{"compound": "Cl6 Cs1 K2 Rh1", "space_group": "R-3", "system": "at 6 gigapascals", "method": "N12-SX", "calculated smallest direct gap [eV]": 3.775}
{"compound": "Al3 Cu1 Ir1 Ni1 Zr3", "space_group": "P-6", "method": "TPSS", "formation energy [eV per atom]": -0.68}
{"compound": "Ag1 Ga1 S1 Te1", "space_group": "I2_12_12_1", "method": "PBEsol", "remark": "without LO-TO splitting", "highest zone-center phonon [cm⁻¹]": 313}
{"compound": "I6 Mg1 Pb2", "space_group": "C2/m", "method": "rVV10", "remark": "without LO-TO splitting", "highest zone-center phonon [cm⁻¹]": 188}
{"compound": "Sc2InAlN4", "space_group": "P3m1", "method": "LDA+SOC", "formation energy [eV per atom]": -1.38}
{"compound": "NiB4", "space_group": "R-3m", "system": "+2% biaxial strain in the (0001) plane", "method": "MACE-MPA-0 (machine-learned potential)", "volume [Å³ per atom]": 7.6}
{"compound": "In5 P1 Sb4", "space_group": "R3m", "system": "biaxially strained by +3% in the (0001) plane", "method": "r2SCAN", "strain normal to the (0001) plane [%]": -1.702}
{"compound": "Bi1 Lu2 O8 Ta1", "space_group": "C2", "method": "PBEsol", "formation energy [eV per atom]": -2.66}
{"compound": "Sn1 V1 Zr1", "space_group": "I4/mmm", "method": "PBEsol", "remark": "without LO-TO splitting", "highest zone-center phonon [cm⁻¹]": 268}
{"compound": "MgCdHgS3", "space_group": "Cm", "method": "PBEsol", "transverse speed of sound in a polycrystal [km/s]": 1.849, "elastic Debye temperature [K]": 214.7}
{"compound": "Y2ScIn2", "space_group": "Immm", "method": "r2SCAN", "volume [Å³ per atom]": 27.6}
{"compound": "Al4 Ga3 La2 Zn1", "space_group": "P-4m2", "method": "vdW-DF3-opt1", "density of states within about 0.2 eV of the Fermi level [states/eV per atom]": 0.425}